First-principles data

With r²SCAN+rVV10, we obtain for one NH3 molecule in amorphous silicon oxycarbide with 9% C and no H (modelled as Si42C10O64) (at one cell's lowest site, centred 2.38 Å from the nearest atom of the undisturbed glass, closest contact N to Si 1.97 Å) (remark: not checked against measurements; the glass is a bond-switching model; for the intact gas, which may also react with the glass) a gas insertion energy E_ins (w.r.t. the free gas, negative for binding) of -1.29 eV and a zero-point vibrational energy (ZPVE) correction to the solution energy of 0.16 eV. Calculations on cleavage through a sheet of interstitial N in the (0001) plane of Co in P63/mmc (4.78 N per nm² or 1 per 4 primitive cells of the plane, neutral cell, cut between atomic planes 1.98 Å apart) with GGA-PBEsol yield an unrelaxed E_sep (opening δ = 0.25 Å) of 0.485 J/m², an unrelaxed E_sep (opening δ = 0.45 Å) of 1.212 J/m², an unrelaxed E_sep (opening δ = 0.49 Å) of 1.366 J/m², an unrelaxed E_sep (opening δ = 0.65 Å) of 1.978 J/m², an unrelaxed E_sep (opening δ = 0.9 Å) of 2.816 J/m² and an unrelaxed E_sep (opening δ = 1.4 Å) of 3.907 J/m². Calculations on an O atom (bonded to 1 Ga and 2 Zn; to 1 Ga and 3 Zn without the defect; 2.94 Å from the defect) at an O vacancy (charge 0; the missing O was bonded to 2 Ga and 2 Zn; nearest metals Zn at 1.6 Å, Ga at 1.6 Å, Zn at 2.2 Å, Ga at 2.3 Å and Ga at 3.2 Å) in amorphous gallium-zinc oxide (5:1 Ga:Zn) with HSE06 on r²SCAN geometries (remark: such values missed their lab check; a learned potential made the glass) yield a nuclear quadrupole coupling constant C_Q of ¹⁷O of 4.43 MHz. With CCSD(T)//ωB97X-D3(BJ), we obtain for the unimolecular decomposition of BF2Br(g) to BF2(g) and Br(g) (remark: not checked against measurements) a bond strength (BDE, 0 K) of 4.37 eV. With r²SCAN on r²SCAN+rVV10 geometries, we obtain for N-bound H⁺ at the 180° (21-30) DW in wz-AlN (IDB* wall with one kink per 2.5 unit cells, moving by kink propagation, q = +1, wall area per defect 82 Å²) (remark: not checked against measurements; the defect partly reverses its neighbours; uncorrected for its images' field, which can attract the wall) an activation energy for the domain wall to step through the defect (easier direction) of 0.777 eV, a barrier to the wall stepping through the defect in the less favourable direction of 0.779 eV, a ΔE_barrier for the DW to pass the defect, overall, easier direction of 1.573 eV and an overall barrier to wall passage through the defect, higher-barrier direction of 1.677 eV. Calculations on CO adsorbed on β-Si3N4(0001) with 6.0 NH2 and 6.0 NH per nm² (coverage 0.67 per nm², reacted: CH2NO (with NH2 from the surface, on Si)) with rev-vdW-DF2//r²SCAN+rVV10 (remark: not checked against measurements; other products may be lower) yield a reactive adsorption energy from the gas (negative if exothermic) of -0.26 eV. Calculations on the F-transfer step from adsorbed BHF to the Ir(211) surface, BHF* → BH* + F* with harmonic transition-state theory on optB88-vdW//rev-vdW-DF2 (remark: the same calculation in rev-vdW-DF2 missed its lab check on barriers) yield a 200 °C forward rate constant, log10(k/s⁻¹) of 2.6, a 300 °C forward rate constant, log10(k/s⁻¹) of 4.3, a 400 °C forward rate constant, log10(k/s⁻¹) of 5.4 and a log10(k_rev/s⁻¹) at 300 °C, per site at unit coverages of 4.4. Calculations on the Ti–Lu pair (neutral atoms, isolated) (lowest-lying state found, taken as positive with the positive pole at Lu) with scalar-relativistic r²SCAN yield a dipole moment at R = 2.2 Å of 0.04 D. With LAK with a full core hole on r²SCAN geometries, we obtain for an O atom (of a hydroxyl; neighbours Ga at 2.00 Å (which has 6 O), Ga at 2.00 Å (5 O), Ga at 2.32 Å (5 O); H at 1.006 Å; 1.01 Å from the defect) at interstitial H (charge +1; as a hydroxyl; nearest metals Ga at 2.4 Å, Ga at 2.5 Å, Ga at 2.6 Å, Ga at 2.6 Å and Ga at 2.7 Å) in Ga2O3 in the amorphous state (remark: such values missed their lab check; a learned potential made the glass) a ΔE_onset (O K-edge XAS, relative to the same atom without the defect) of 1.04 eV and a shift in the center of gravity of the O K-edge absorption relative to the same atom without the defect of 0.65 eV. Calculations on a Ga atom (neighbours O at 1.90, 1.93, 1.97, 2.00 and 2.13 Å; H at 1.78 Å; nearest metal Ga at 2.75 Å; 1.78 Å from the defect) at interstitial H (charge 0; as H on metal; nearest metals Ga at 1.8 Å, Ga at 2.5 Å, Zn at 2.7 Å, Zn at 3.1 Å and Zn at 3.3 Å) in amorphous In-Ga-Zn oxide (In:Ga:Zn = 1:3:6) with HSE06 on r²SCAN geometries (remark: a learned potential made the glass; this form is never the stable one in HSE06) yield a s-orbital spin population in the atom's PAW sphere of -0.015 electrons, a p-projected spin density integrated over the atomic PAW sphere of 0.004 electrons and a l = 2 spin population in the atom's PAW augmentation sphere of 0.035 electrons. Calculations on a Ga vacancy defect (VGa) in CuAu-type In0.5Ga0.5As (spin state with total moment 1 μB for defect charge -2 and 0 μB for defect charge -3) with HSE (remark: such barriers missed their lab check, and real ones can be far lower) yield a classical barrier for electron capture at charge state -2 (configuration-coordinate diagram) of 0.02 eV. Calculations on the band of the antisymmetric Mo-F stretch of F bonded to Mo (mixed with the Mo-O stretch of OH bonded to Mo; bend of OH bonded to two Al; the higher in wavenumber of 2 such; one mode per cell) at the reacting site after the step O-MoF5* + H2O → O-MoF4(OH)* + HF (earlier: MoF6 binds at O-H and loses F as HF) on hydroxylated α-Al2O3(0001), with 15.3 bridging OH per nm² (1.4 nm² cell) with rev-vdW-DF2 (remark: the product may have lower forms) yield a mean bond length ⟨r⟩ of the stretching bonds of 1.886 Å. Calculations on Mg_Mo point defect in suspended monolayer 2H-MoTe2 with r²SCAN+rVV10 + spin-orbit coupling (remark: such values missed their lab check) yield a (−/0) CTL above the VBM of 0.37 eV, a (−/0) CTL below the CBM of 0.66 eV, a (0/-1) charge transition level relative to the vacuum level of -4.57 eV, a (2−/−) CTL above the VBM of 1.25 eV, a (2−/−) CTL below the CBM of -0.22 eV and a (-1/-2) charge transition level relative to the vacuum level of -3.69 eV. With unimolecular rate theory on PBE0-D3(BJ), we obtain for gaseous MoOCl (partial pressure 10 Pa in 100 Pa of N2) (remark: the same calculation in ωB97M-V missed its lab check on main-group rates) a log10 of the upper limit to the total single-step unimolecular decomposition rate in s⁻¹ at 100 °C of -53.8, a log10 of the upper limit to the total single-step unimolecular decomposition rate in s⁻¹ at 200 °C of -40.4, a log10 of the upper limit to the total single-step unimolecular decomposition rate in s⁻¹ at 300 °C of -31.7 and a log10 of the upper limit to the total single-step unimolecular decomposition rate in s⁻¹ at 400 °C of -25.6. With r²SCAN+rVV10, we obtain for a top Ti atom (originally bonded to 4 O and 2 F) carrying 1 Cl (the surface has 1 F fewer) on anatase TiO2(101) after fluorination to 10.3 F nm⁻² (surface unit cell of 1.16 nm²) a Bader charge of the Ti atom of 2.32 e, an outward relaxation of the Ti atom of 0.02 Å, a bond length from the Ti atom to its nearest bonded surface atom of 1.93 Å and a number of remaining Ti–surface bonds of 5. Calculations on the aqueous cleavage of the Si-As bond of SiH2(OH)-AsH2 (a cluster model of arsenic-doped silicon) by HF2⁻ (associative pathway, 3 additional explicit waters, etchant concentration 1 mol/L) with ωB97M-V/SMD//B3LYP-D4 (remark: this method missed its lab check) yield a free energy of the pre-reaction complex with respect to the isolated reactants at 25 °C of 22.5 kJ/mol, a Gibbs free energy of the first transition state (Si-F bond formation) relative to the separated reactants at 25 °C of 43.8 kJ/mol, a Gibbs free energy of the intermediate (adduct) relative to the separated reactants at 25 °C of 32.7 kJ/mol, a ΔG(TS2, Si–As cleavage + H transfer) vs. separated reactants at 25 °C of 34.2 kJ/mol and a Gibbs free energy change from the separated reactants to the product complex at 25 °C of -78.8 kJ/mol. With HSE06 on r²SCAN+rVV10 geometries, we obtain for polar orthorhombic (Pca21) HfO2 with Al on 6.25% of the cation sites and compensating vacancies on 1.56% of the O sites ((111) film at +2% biaxial strain, one quasi-random Hf30Al2O63 cell, uniform polarization reversal with the polar and spacer layers swapping roles) (remark: another path to the same state is lower) a calculated band gap (at the transition state) of 5.36 eV. Calculations on the gas-phase dissociation AsH2(CF3) → AsH(CF3) + H with ωB97M-V//ωB97X-D3(BJ) (remark: not checked against measurements) yield a bond strength (BDE, 0 K) of 3.11 eV. With RPBE//rev-vdW-DF2, we obtain for TaI5* + SiI3* → TaI4* + SiI4* on TaSi2(10-12) (Si termination) (remark: close to its periodic image, so may depend on the cell's size; a lower path, on which other bonds change too, may exist; the barrier may be far too high, as the path may not begin at the reactant's lowest pose; further bonds break past the saddle) an activation energy relative to the separately adsorbed reactants of 0.90 eV. With r²SCAN ΔSCF, we obtain for the N-H pair (N_O–H_i) in monoclinic HfO2 (charge 0, on the O site with 3 Hf at 2.04 to 2.14 Å, atom: Hf with 6 O at 2.07 to 2.21 Å, 1 N at 2.11 Å and 1 H at 2.37 Å, 2.1 Å from the defect) (remark: such values missed their lab check, which had only other elements; the frozen core may make Hf's shifts 10 to 20% too large) a Hf 4f core-level shift (CLS) referenced to the ideal bulk crystal of -0.20 eV, an initial-state term of ΔE_B(Hf 4f) (defective minus perfect crystal) of -0.15 eV and a screening contribution to the Hf 4f binding-energy shift with respect to the pristine crystal of -0.05 eV. Calculations on the removal of one surface atom as SiF(g) on Si0.5Ge0.5(100)-(2×1), with one H on each dimer atom, after replacing 0.8 H per nm² by F (1.23 nm² cell) with rev-vdW-DF2//r²SCAN+rVV10 (remark: not checked against measurements; an upper bound; one random arrangement of the alloy) yield a removal energy of the most easily removed site found, with surface species providing any ligands of 5.54 eV. Calculations on an antiparallel bilayer of HfS2 in AbC AcB stacking (sites lettered from the bottom, anions in capitals, doped by two symmetric gates, carriers at 300 K, atoms held fixed, steps are vacuum above minus below, each extrapolated to the plane midway between the outermost atoms) with DFT-LDA (remark: the same calculation in r2SCAN+rVV10 missed its lab check) yield a potential step at a hole density of 3×10¹³ cm⁻² of 35.2 mV, a potential step at a hole density of 1×10¹³ cm⁻² of 45.8 mV, a potential step at a hole density of 0.3×10¹³ cm⁻² of 59.3 mV, a potential step at zero carrier density of 70.2 mV, a potential step ΔV at 0.3×10¹³ cm⁻² electron doping of 53.9 mV and a potential step ΔV at 1×10¹³ cm⁻² electron doping of 33.7 mV. With rev-vdW-DF2, we obtain for C2H5 adsorbed on Rh(111) (1.01 nm² surface supercell) a work function at a coverage of 7.0 per nm² of 4.04 eV, an average Bader charge per adsorbate at a coverage of 7.0 nm⁻² of -0.15 e, a work function at a coverage of 7.9 per nm² of 3.95 eV, an average Bader charge per adsorbate at a coverage of 7.9 nm⁻² of -0.15 e, a work function at a coverage of 8.9 per nm² of 3.87 eV and an average Bader charge per adsorbate at a coverage of 8.9 nm⁻² of -0.16 e. With rev-vdW-DF2//r²SCAN+rVV10, we obtain for the reaction O-H* + Hf(NMe2)4 → O-Hf(NMe2)3* + HNMe2 (Hf(NMe2)4 = tetrakis(dimethylamido)hafnium) at a full inhibitor layer of butylphosphonic acid (bound by BuPO3H2 + OH* → PC4H10O3* + H2O; 5.6 per nm²), less one molecule per cell, on model native oxide of Cu: Cu2O(100), bridging OH coverage 5.6 per nm² (1.43 nm² surface unit cell) (remark: not checked against measurements; a surface atom is drawn up, over an unknown barrier; from a constrained structure, not a true saddle; the reference layer relaxed to a lower form) a transition-state energy referenced to the reactants at infinite separation of 6.90 eV and an energy barrier with respect to the adsorbed state of 7.53 eV.